DFT results

| Formula | Space group | System | Method | Remark | Result |
|---|---|---|---|---|---|
| SiC (silicon carbide) | P63mc | B on C's site at the C core of the basal 90° Shockley partial, 4H polytype, Burgers vector 1/3⟨1-100⟩, line along ⟨11-20⟩, glide plane (0001), core structure: glide set, with the single-period reconstruction, one defect per 12.3 Å of line | r2SCAN | this method missed its lab check in Si | defect–dislocation interaction energy at defect charge q = -1, with attraction counted as positive 1.11 eV; defect–dislocation interaction energy at defect charge q = +1, with attraction counted as positive 2.32 eV; defect–dislocation interaction energy at defect charge q = 0, with attraction counted as positive 1.86 eV |
| Ge (germanium) | Fd-3m | Si on Ge's site at the 90° Shockley partial, Burgers vector 1/6⟨112⟩, line along ⟨110⟩, glide plane (111), core structure: glide set, with the double-period reconstruction, one defect per 16.1 Å of line | dielectric-dependent r2SCAN hybrid on r2SCAN geometries | the same calculation in r2SCAN missed its lab check in Si; an electronic state is unsure | defect–dislocation interaction energy at defect charge q = 0, with attraction counted as positive 0.08 eV |
| Si (silicon) | Fd-3m | Mg on Si's site at the 90° Shockley partial, Burgers vector 1/6⟨112⟩, line along ⟨110⟩, glide plane (111), core structure: glide set, with the double-period reconstruction, one defect per 15.4 Å of line | r2SCAN | this method missed its lab check | segregation energy from the bulk (charge state -1) to the dislocation core (charge state 0), Fermi level at mid-gap, sign chosen so that positive means attraction 1.10 eV; defect–dislocation interaction energy at defect charge q = +1, with attraction counted as positive 1.17 eV; defect–dislocation interaction energy at defect charge q = 0, with attraction counted as positive 1.21 eV; defect–dislocation interaction energy at defect charge q = -1, with attraction counted as positive 1.01 eV; defect–dislocation interaction energy at defect charge q = -2, with attraction counted as positive 1.01 eV |
| Cu | Fm-3m | Mo on Cu's site at the 1/2⟨110⟩ edge dislocation, Burgers vector 1/2⟨110⟩, line along ⟨112⟩, glide plane (111), one defect per 8.7 Å of line | PBEsol | the same calculation in r2SCAN missed its lab check | dislocation binding energy Eb (Eb > 0 means attraction) 0.18 eV |
| GaN (gallium(III) nitride) | P63mc | Al on Ga's site at the threading edge (a-type) dislocation, Burgers vector 1/3⟨11-20⟩, line along [0001], glide plane (1-100), core structure: 5/7 ring, one defect per 10.4 Å of line | dielectric-dependent r2SCAN hybrid on r2SCAN geometries | the same calculation in r2SCAN missed its lab check in Si | defect–dislocation interaction energy at defect charge q = 0, with attraction counted as positive 0.18 eV |
| Mo | Im-3m | Si on Mo's site at the ⟨100⟩ edge dislocation, Burgers vector ⟨100⟩, line along ⟨011⟩, glide plane (011), one defect per 8.9 Å of line | RPBE on PBEsol geometries | the same calculation in r2SCAN missed its lab check in other metals | dislocation binding energy Eb (Eb > 0 means attraction) 1.74 eV |
| W | Im-3m | interstitial O at the 1/2⟨111⟩ screw dislocation, Burgers vector 1/2⟨111⟩, line along ⟨111⟩, one defect per 8.2 Å of line | r2SCAN on PBEsol geometries | this method missed its lab check | dislocation binding energy Eb (Eb > 0 means attraction) 1.83 eV |
| GaAs (gallium(III) arsenide) | F-43m | interstitial H at the Ga core of the 30° Shockley partial, Burgers vector 1/6⟨112⟩, line along ⟨110⟩, glide plane (111), core structure: glide set, with its core atoms paired along the line, one defect per 16.0 Å of line | HSE06 on r2SCAN geometries | the same calculation in r2SCAN missed its lab check in Si; includes the potential of a charged line, which depends on the cell | dislocation binding energy for a Fermi level 0.42 eV above the valence band maximum, positive if attractive 1.59 eV; dislocation binding energy for a Fermi level 1.27 eV above the valence band maximum, positive if attractive 0.88 eV |
| Ru (ruthenium metal) | P63/mmc | Mg on Ru's site at the basal ⟨a⟩ edge dislocation, Burgers vector 1/3⟨11-20⟩, line along ⟨1-100⟩, glide plane (0001), one defect per 9.3 Å of line | RPBE on PBEsol geometries | the same calculation in r2SCAN missed its lab check in other metals | dislocation binding energy Eb (Eb > 0 means attraction) 1.61 eV |
| Al (aluminum) | Fm-3m | Sn on Al's site at the 1/2⟨110⟩ 60° dislocation, Burgers vector 1/2⟨110⟩, line along ⟨110⟩, glide plane (111), one defect per 8.5 Å of line | r2SCAN on PBEsol geometries | this method missed its lab check | dislocation binding energy Eb (Eb > 0 means attraction) 0.48 eV |
| Rh (metallic rhodium) | Fm-3m | interstitial C at the 1/2⟨110⟩ edge dislocation, Burgers vector 1/2⟨110⟩, line along ⟨112⟩, glide plane (111), one defect per 9.3 Å of line | PBEsol | the same calculation in r2SCAN missed its lab check in other metals | dislocation binding energy Eb (Eb > 0 means attraction) 0.75 eV |
| Ir (iridium) | Fm-3m | In on Ir's site at the 1/2⟨110⟩ 60° dislocation, Burgers vector 1/2⟨110⟩, line along ⟨110⟩, glide plane (111), one defect per 8.1 Å of line | r2SCAN on PBEsol geometries | this method missed its lab check in other metals | dislocation binding energy Eb (Eb > 0 means attraction) 1.10 eV |
| Ni (nickel) | Fm-3m | interstitial F at the 1/2⟨110⟩ edge dislocation, Burgers vector 1/2⟨110⟩, line along ⟨112⟩, glide plane (111), one defect per 8.7 Å of line | r2SCAN on RPBE geometries | this method missed its lab check | dislocation binding energy Eb (Eb > 0 means attraction) 1.75 eV |